[PBEsol on HSE06 geometries] rutile (TiO2), Mo at the Ti position (MoTi), charge +1, spin 1/2, about Cs symmetry, nucleus: Ti with 6 O at 1.94 to 2.01 Å, 3.6 Å from the atom with the most spin, mean of 2 alike (remark: hardly checked against measurements for such a metal; its structure isn't quite that of the measured centre): isotropic ⁴⁷Ti hyperfine coupling a = -4.19 MHz, axial ⁴⁷Ti hyperfine coupling b (A∥ = a + 2b) = -0.58 MHz